When MgCdZn2Se4 [I-4] is calculated with r2SCAN+rVV10, the formation enthalpy is -0.95 eV/atom.

We ran r2SCAN+rVV10 on YAcS3 [#62] and found that its bulk modulus B is 72 GPa.

When Ag31Cu(SO4)8Te8 [#146] (gap: HSE06, wavelength: 589, thickness: 500) is calculated with r2SCAN with independent particles and HSE06's gap, at long wavelengths, the long-wavelength refractive index (IPA) is 2.40 and the independent-particle birefringence Δn in the long-wavelength limit is 0.000.

We ran DFT (r2SCAN) on Tl2InCr2HfSe8 [#12] and found that its maximum local moment m_max is 2.92 μB, its J_s is 0.00 T, its absolute spin polarisation at the Fermi level is 0.00 % and its energetic preference for ferromagnetism over the lowest-lying alternative ordering is -6 meV per magnetic atom.

When the (02-21) surface of Zr2W3Re [R-3m] is calculated with DFT (r2SCAN), the surface energy σ is 3.16 J/m^2.

We ran DFT (r2SCAN) on LiZn2Ta2F15 [#13] and found that its magnetization M is 0.00 μB/atom.

We ran r2SCAN+rVV10 on BaSiN2 [Cmce] and found that its formation enthalpy is -1.45 eV/atom.

We ran DFT (r2SCAN) on AlSiP [R3m] and found that its ε_∞ (r2SCAN) is 9.04.